Calculated properties

Crystal  Symmetry  System  Method  Remark  Result
o-HfO2  Pca21  As replacing Hf, chemical potentials referenced to the elemental phases  DFT-HSE06  a hybrid suits this metal reservoir poorly; not checked against measurements  formation energy (E_F = E_g/2) 8.19 eV; most stable charge state with the Fermi level at midgap -1 e; E_form at the VBM (q = +1) 6.13 eV; E_form at the VBM (q = -1) 11.22 eV
bixbyite In2O3  Ia-3  Pd on In's site, on the 8a site with 6 O neighbours at a mean 2.18 Å, with the pure elements as reservoirs  DFT-HSE06  a hybrid suits this metal reservoir poorly; not checked against measurements  formation energy (E_F = E_g/2) 2.73 eV; most stable charge state with the Fermi level at midgap 1 e; E_form at the VBM (q = +1) 1.43 eV; E_form at the VBM (q = 0) 3.70 eV
rutile MgF2  P42/mnm  P replacing F, chemical potentials referenced to the elemental phases  r2SCAN with HSE06 band edges  not checked against measurements  formation energy (E_F = E_g/2) 10.03 eV; most stable charge state with the Fermi level at midgap 1 e
C  Fd-3m  K substitutional, chemical potentials referenced to the elemental phases  rev-vdW-DF2 with HSE06 band edges  not converged with the cell's size; not checked against measurements  formation energy (E_F = E_g/2) 18.89 eV; most stable charge state with the Fermi level at midgap 0.00 e
ordered In0.125Al0.875N  Cm  B replacing Al, ordered alloy, Wyckoff position 4b coordinated by 4 N atoms at 1.89 Å on average, using elemental reservoirs  rev-vdW-DF2 with HSE06 band edges  not checked against measurements  formation energy (E_F = E_g/2) 2.12 eV; most stable charge state with the Fermi level at midgap 0.00 e
B4 ZnO  -  N replacing O, chemical potentials referenced to the elemental phases  rev-vdW-DF2 with HSE06 band edges  not checked against measurements  formation energy (E_F = E_g/2) 4.65 eV; most stable charge state with the Fermi level at midgap 0.00 e
1T-HfS2  -  P in an interstitial position, chemical potentials referenced to the elemental phases  r2SCAN+rVV10 with HSE06 band edges  a lower state may be missing; the guest may have taken a host atom's site; not checked against measurements  formation energy (E_F = E_g/2) 1.20 eV; most stable charge state with the Fermi level at midgap 3 e
zinc-blende GeSi  F-43m  Mg on Si's site, with the pure elements as reservoirs  rev-vdW-DF2 with HSE06 band edges  not checked against measurements  formation energy (E_F = E_g/2) 1.70 eV; most stable charge state with the Fermi level at midgap -2 e
ZnTe  F-43m  P on Zn's site, with the pure elements as reservoirs  DFT-HSE06  not checked against measurements  formation energy (E_F = E_g/2) 3.62 eV; most stable charge state with the Fermi level at midgap 0.00 e; E_form at the VBM (q = +1) 2.48 eV; E_form at the VBM (q = 0) 3.62 eV; E_form at the VBM (q = -1) 5.24 eV; E_form at the VBM (q = -2) 7.09 eV
ordered Hf0.5Zr0.5O2  P21  C replacing Zr, ordered alloy, elemental reference states for all atomic chemical potentials  rev-vdW-DF2 with HSE06 band edges  not checked against measurements  formation energy (E_F = E_g/2) 8.81 eV; most stable charge state with the Fermi level at midgap 0.00 e
paratellurite (TeO2)  -  H replacing O, chemical potentials referenced to the elemental phases  rev-vdW-DF2 with HSE06 band edges  not checked against measurements  formation energy (E_F = E_g/2) 2.48 eV; most stable charge state with the Fermi level at midgap 1 e
zinc-blende ZnSe  F-43m  N on Se's site, with the pure elements as reservoirs  DFT-HSE06  not checked against measurements  formation energy (E_F = E_g/2) 2.65 eV; most stable charge state with the Fermi level at midgap -1 e; E_form at the VBM (q = -1) 3.86 eV